Calculated properties

r2SCAN+rVV10 predicts that Ti at the Cr position in CrVMoO7 (P-1, no. 2) (substitution level 1/4) has a net spin moment of the cell of 10 μB and a largest spin moment on one atom of 2.498 μB. PBEsol predicts that Fe2Ir (Cmcm, no. 63) (remark: not the ground state; doubtful) has a formation energy of -0.06 eV/atom. PET-MAD-S 1.6 (machine-learned potential) predicts that Br at the B position in AlB2-type ZrB2 (substitution level 1/16) has a substitution energy of 7.44 eV. HSE06+D3(BJ) gives a sheet of MoReS3Te (Pmn21) (1 layer) (remark: doubtful) a work function of 4.68 eV. SG4 gives neutral B in an interstitial position in YbSi3 (I4/mmm, no. 139) (in the ytterbium-rich limit, using a cell of 64 atoms) (remark: doubtful: it includes the strain energy of another functional's geometry) a formation energy of 1.66 eV. r2SCAN predicts that the (100) surface of PdAu4In (C2/m, no. 12) (8.7 Å thick film) has a work function of 4.99 eV. r2SCAN+rVV10 gives a neutral Br vacancy (4-fold site) in Na3Tl2Br5 (C2/m) (30-atom cell) a net spin moment of the cell of 1 μB and a largest spin moment on one atom of 0.137 μB. HSE06 predicts that Co at the Rh position in RhPtGe (F-43m, no. 216) (substitution level 1/8) has a substitution energy of 1.81 eV. LDA gives a 2D sheet of SnMoS3Se (C2/m, no. 12) (2L) a work function of 5.98 eV. PBEsol+DMFT gives VH4O2ICl (Cm, no. 8) (remark: not the ground state) a largest lasting moment of a d shell in the paramagnet of 2.973 μB and a largest instantaneous moment of a d shell of 3.051 μB. HSE06 predicts that TaSnPtS6 (Cm, no. 8) (remark: doubtful: it includes the strain energy of another functional's geometry) has a formation energy of -0.60 eV/atom. PET-OMat-S (machine-learned potential) predicts that Co2PtNi2 (R-3m, no. 166) has an elastic constant C44 of 83.76 GPa, a Poisson's ratio (Hill average) of 0.278, a longitudinal speed of sound in a polycrystal of 5.276 km/s, a transverse speed of sound in a polycrystal of 2.927 km/s and an elastic Debye temperature of 422.9 K.